Simulation summary

## ZrTa2Se6 [C2/m]
r2SCAN+D4 results
barrier height for layer gliding: 2.12 meV Å⁻²
interlayer sliding barrier (at the harder gap if there are two): 2.12 meV Å⁻²